| crystal | space group | functional | result |
|---|---|---|---|
| Sr2FeC2N2 | Amm2 | r²SCAN | largest atom-resolved magnetic moment 2.06 Bohr magnetons; Js 0.00 T; magnitude of the spin polarization at the Fermi level 0.0 %; energy change from FM to the most stable non-FM ordering -54.5 meV per magnetic atom |
| intermetallic Ni3CuAl2 | P-3m1 | r²SCAN | magnetization M 0.00 μB per atom |
| CaEuH2Se | P3m1 | r2SCAN+U, with Eu²⁺ and U = 5 eV | position of the lowest unoccupied 4f level (r2SCAN+U) 9.5 eV; position of the highest occupied 4f level (r2SCAN+U) -0.8 eV |
| Mn3CuGe4O12 | Immm | r²SCAN | formation energy per atom -1.63 eV/atom |